Simulation summary

crystal & symmetry & case & method & remark & result \\
\hline
F on O's site in amorphous Ga-Zn oxide (Ga:Zn = 1:5) & - & at an O site originally bonded to Zn at 1.82 Å, Zn at 2.05 Å, Zn at 2.12 Å, Zn at 2.18 Å & DD-PBE0 & a learned potential made the glass; not checked against measurements; one site in one model; one of its charges may have a lower form & (+/−) CTL below the CBM 0.05 eV \\
Ga vacancy near the interface of amorphous Al2O3 on β-Ga2O3(-201) & - & 2.3 Å deep, β-Ga₂O₃ side of interface 1 & DFT-r2SCAN & one site in one model; a metastable level in HSE06; includes a wider rearrangement of the stack; the same calculation in HSE06 missed its lab check & (+1/0) defect level above E_V of β-Ga₂O₃ 0.96 eV \\
InGaZnO₄ (amorphous, surface OH: 6.9 nm⁻²) & - & band of the bend of OH bonded to In and Zn (the lower in wavenumber of 2 such; one mode per cell) at the reacting site before the step O-H* + O-SiH2(NHtBu)* → (O)2SiH2* + tBuNH2 (earlier: SiH2(NHtBu)2 binds at O-H and loses NHtBu as tBuNH2), 1.2 nm² surface cell & DFT-PBEsol & such values missed their lab check in r2SCAN+rVV10; one small patch, and a learned potential made the glass; less sure, as it couples to atoms that were held & harm. freq. 700 cm-1 \\
monoclinic Ga₂O₃ & - & germanium–magnesium defect pair (Ge(Ga)–Mg(Ga)), S = 1/2 center of charge +1 and roughly C1 symmetry, on one Ga site coordinated by 4 O at 1.84 Å on average and another by 6 O at 2.00 Å on average & DD-PBE0 on HSE06 geometries & - & N↑ − N↓ summed over all Ga atoms -0.02 electrons; N↑ − N↓ summed over all Ge atoms 0.00 electrons; N↑ − N↓ summed over all Mg atoms 0.00 electrons; N↑ − N↓ summed over all O atoms 1.03 electrons \\
hydroxylated anatase TiO2(001), with 4.7 terminal OH per nm² & - & F atom (bonded to Hf, and to Ti of the surface; one of 3 alike) of intact adsorbed HfF4, coverage 0.78 per nm² & HSE06 ΔSCF on r2SCAN+rVV10 geometries & not checked against measurements; the real surface's full reconstruction is left out & F 1s binding energy shift relative to F bonded to Hf in gas-phase HfF₄ -2.17 eV \\
zinc-blende ZnS & - & copper at an interstitial site (Cuᵢ), chemical potentials referenced to the elemental phases & rev-vdW-DF2 with HSE06 band edges & a lower state may be missing; not checked against measurements & formation energy with the Fermi level at midgap 1.58 eV; most stable charge state with the Fermi level at midgap 1 e \\
ZrC & Fm-3m & Cd migration by the vacancy mechanism, on Zr's site, paired with a vacancy of Zr, rich limits set by the pure elements or spontaneous vacancies, ignoring other compounds & RPBE on r2SCAN geometries & the same calculation in r2SCAN missed its lab check; an upper bound; a lower path may be missing; diffusion in real samples may be far faster & activation energy for diffusion including vacancy formation in the zirconium-rich limit 8.29 eV; activation energy for diffusion including vacancy formation in the carbon-rich limit 7.41 eV \\
clean GaAs(110) & - & reaction AsH3(g) → AsH2* + H* (dissociative adsorption; AsH2 goes to the In atom and H to the As atom) at two bonded surface atoms (bare In and bare As), 1.35 nm² cell & r2SCAN+rVV10 & - & d(As-In) of the new bond, product 2.61 Å; d(H-As) of the new bond, product 1.51 Å \\
c-In₂O₃ & - & hafnium–nitrogen defect pair (Hf(In)–N(O)), lowest-energy configuration for each charge state & DFT-HSE06 & the pair may not be bound; the supercell may bias an open shell's anisotropy; its two charges lie on unlike sites or axes; a charge isn't stable at this strain; not checked against measurements & ε(+2/+1) − E_VBM at -2% (001) biaxial strain, lowest-energy orientation 1.475 eV; ε(+2/+1) − E_VBM at +2% (001) biaxial strain, lowest-energy orientation 1.518 eV; Fermi level above E_V at which the stable charge state changes between +2 and +1, for the lowest-energy defect orientation at -1% strain under uniaxial stress along [110] 1.462 eV \\
α-Al2O3 & R-3c & Cl on O's site next to interstitial O, charge 0, spin 1/2, about C1 symmetry, nucleus: Al with 7 O at 1.87 to 2.18 Å, 1.95 Å from the atom with the most spin & PBEsol on HSE06 geometries & this charge is never the stable one; the isotropic part lacks core polarization & ²⁷Al Fermi contact coupling A_iso -22.2 MHz; b(²⁷Al) = (A_∥ − A_iso)/2 -0.99 MHz \\
tetragonal ordered Mg₀.₅Zn₀.₅Se & P4̄m2 & rhenium at the zinc position (Re(Zn)), ordered alloy & DD-RSH-CAM & - & most positive thermodynamically stable charge state 3 e; minimum stable charge q_min 0.00 e \\
third transition state along the aqueous HF₂⁻ etching pathway of silicon, modeled as Si-Si bond cleavage in the SiH₂(SiH₃)-SiH₃ cluster & - & no further explicit waters, etchant at 1 mol/L, associative path; at this point: H transfer & ωB97M-V/SMD//B3LYP-D4 & - & Wiberg bond index of the Si–Si bond to the leaving group 0.07; intrinsic atomic orbital (IAO) charge on the Si center 0.89 e; IAO-derived partial atomic charge on the Si being displaced -0.07 e \\